First-principles data

Compound & Space group & Case & Method & Remark & Ionization energy [eV] \\
\hline
GeCrTe3 & No. 148 & two-dimensional crystal, 1 ML & LDA+U & - & 5.07 \\
thortveitite-type Mg2As2O7(110) & - & 5.2 Å thick film & DFT-PBE & - & 7.64 \\
SnSSe & No. 12 & two-dimensional crystal, 1 ML & DFT-HSE06 & - & 6.68 \\
Sn4Se3S5 & - & two-dimensional crystal & DFT-PBE & doubtful & 6.27 \\
CuPt-ordered Ga2PAs(11-20) & - & 5.9 Å thick film & DFT-PBEsol & - & 5.18 \\
yttrium oxide Y2O3 & - & slab model of the (0001) surface, roughly 10 angstroms thick & HSE06@PBE & - & 4.79 \\
GaAl2PAs2(010) & No. 44 & 12.0 Å thick film & PBE+SOC & - & 5.25 \\
Cd2As3I(001) & No. 15 & 7.8 Å thick film & DFT-PBEsol & - & 4.78 \\
ZrTiN2Cl2 & No. 10 & two-dimensional crystal, 2-layer slab & DFT (LDA) & - & 6.97 \\
indium telluride InTe & No. 194 & two-dimensional crystal, 1 ML & PBE+D3 & - & 5.39 \\
magnesium zinc cadmium telluride Mg3ZnCd2Te6 & No. 8 & (010) face, 20.4 Å thick film & HSE06@PBE & - & 5.91 \\
zinc cadmium selenide ZnCd3Se4 & No. 121 & two-dimensional crystal, 2-layer slab & PBE+D3(BJ) & - & 5.88 \\